First-principles data

Y2Ge2O7 [P43212] | DFT-r2SCAN | highest polar longitudinal optical phonon frequency 896 cm^-1
orthorhombic BaYAgTe$_2$Se [No. 63] | r²SCAN and r²SCAN+rVV10 | highest polar longitudinal optical phonon frequency 192 cm^-1
cubic Ba$_8$SrB$_6$N$_{12}$ [No. 221] | DFT-r2SCAN (remark: has imaginary modes) | highest polar longitudinal optical phonon frequency 1726 cm^-1
monoclinic In$_3$AsSe$_3$ [No. 8] | r²SCAN and r²SCAN+rVV10 | highest polar longitudinal optical phonon frequency 253 cm^-1
orthorhombic Ag$_2$MnGeSe$_4$ [No. 31] | r²SCAN+rVV10 and PBEsol+U | highest polar longitudinal optical phonon frequency 287 cm^-1
hexagonal NaLa$_2$(CO$_3$)$_3$F [No. 187] | DFT-r2SCAN | highest polar longitudinal optical phonon frequency 1568 cm^-1
orthorhombic RbFe$_2$S$_3$ [No. 63] | r²SCAN and HSE06 | highest polar longitudinal optical phonon frequency 415 cm^-1
orthorhombic MgVO$_3$ [No. 63] | PBEsol+U | highest polar longitudinal optical phonon frequency 1062 cm^-1
cubic Au$_3$InTiTe$_4$ [No. 215] | r²SCAN and r²SCAN+rVV10 | highest polar longitudinal optical phonon frequency 264 cm^-1
WTe2 [P-6m2] | r²SCAN and r²SCAN+rVV10 | highest polar longitudinal optical phonon frequency 247 cm^-1
triclinic NbTeS$_4$ [No. 2] | r²SCAN and r²SCAN+rVV10 | highest polar longitudinal optical phonon frequency 543 cm^-1
monoclinic Ba$_2$Cu$_2$HfS$_5$ [No. 12] | DFT-r2SCAN | highest polar longitudinal optical phonon frequency 337 cm^-1
monoclinic V$_2$O$_5$ [No. 14] | r²SCAN and r²SCAN+rVV10 | highest polar longitudinal optical phonon frequency 1039 cm^-1
trigonal Pt$_3$P$_2$S$_8$ [No. 164] | r²SCAN and r²SCAN+rVV10 | highest polar longitudinal optical phonon frequency 758 cm^-1
cubic InTaF$_6$ [No. 225] | DFT-r2SCAN (remark: has imaginary modes) | highest polar longitudinal optical phonon frequency 631 cm^-1
cubic Ba$_2$AgSb [No. 225] | r²SCAN and r²SCAN+rVV10 | highest polar longitudinal optical phonon frequency 122 cm^-1
SrSc2Se4 [Cmcm] | r²SCAN and r²SCAN+rVV10 | highest polar longitudinal optical phonon frequency 311 cm^-1
anatase HfO$_2$ | DFT-r2SCAN | highest polar longitudinal optical phonon frequency 772 cm^-1
tetragonal Ga$_2$SeS$_2$ [No. 109] | r²SCAN and r²SCAN+rVV10 | highest polar longitudinal optical phonon frequency 386 cm^-1
trigonal WMo$_2$Te$_6$ [No. 156] | r²SCAN and r²SCAN+rVV10 | highest polar longitudinal optical phonon frequency 293 cm^-1
orthorhombic K$_2$Cu(CO$_3$)$_2$ [No. 43] | r²SCAN and HSE06 | highest polar longitudinal optical phonon frequency 1607 cm^-1
Al(TeO3)F [P21/c] | DFT-r2SCAN | highest polar longitudinal optical phonon frequency 836 cm^-1
monoclinic Na$_2$CN$_2$ [No. 12] | DFT-r2SCAN | highest polar longitudinal optical phonon frequency 2152 cm^-1
rhombohedral Al$_2$S$_3$ [No. 167] | DFT-r2SCAN | highest polar longitudinal optical phonon frequency 487 cm^-1
SrSiTeO6 [P312] | DFT-r2SCAN | highest polar longitudinal optical phonon frequency 822 cm^-1
SrCF [C2/m] | DFT-r2SCAN | highest polar longitudinal optical phonon frequency 374 cm^-1
cubic KF [No. 225] | DFT-r2SCAN | highest polar longitudinal optical phonon frequency 324 cm^-1 [lab value: zone-centre LO phonon 326 cm⁻¹ (cubic)]
tetragonal Lu$_2$CuO$_4$ [No. 139] | r²SCAN and HSE06 | highest polar longitudinal optical phonon frequency 729 cm^-1
Th2N2Te [I4/mmm] | DFT-r2SCAN | highest polar longitudinal optical phonon frequency 612 cm^-1
CaIrTeO6 [P-31c] | r²SCAN and HSE06 | highest polar longitudinal optical phonon frequency 696 cm^-1
tetragonal FeWO$_4$Cl [No. 129] | r²SCAN+U+rVV10 and HSE06 (remark: has imaginary modes) | highest polar longitudinal optical phonon frequency 994 cm^-1
orthorhombic ZnCrO$_4$ [No. 63] | DFT-r2SCAN | highest polar longitudinal optical phonon frequency 1025 cm^-1